Calculated properties

## Ni2Co3Pd in P-6m2, -1% biaxial strain in the (11-20) plane
DFT (PBEsol) results
net spin moment: 1.14 μ_B/atom

## Co3PtN in Pm-3m, #221
r2SCAN+rVV10 results
net spin moment: 1.11 μ_B/atom

## Ni3Ga in Pm-3m
LDA (VWN) results
net spin moment: 0.12 μ_B/atom
observed: Ni3Ga (Pm-3m): saturation moment per atom 0.029 μB (doped with 0.1 at.% Fe; printed per Fe atom, magnetization)

## VMnFeSn in F-43m, on the lattice of TaMnFeSn
DFT (PBEsol) results
net spin moment: 0.00 μ_B/atom

## InNiF6 in R-3, #148, +3% uniaxial strain along [0001]
r2SCAN meta-GGA results
net spin moment: 0.38 μ_B/atom

## FeAuF6 in R-3, #148
DFT (PBEsol) results
net spin moment: 0.38 μ_B/atom

## L12 MnNi3 in Pm-3m, +1% uniaxial strain along [001]
HSE06 hybrid DFT results
net spin moment: 1.46 μ_B/atom
observed: unstrained MnNi3 (Cu3Au type, Pm-3m): saturation moment per atom 1.1 μB (0 K, ordered)

## Sc2TiS4 in Cmmm, #65, on the lattice of Sc2HfS4
rVV10 results
net spin moment: 0.14 μ_B/atom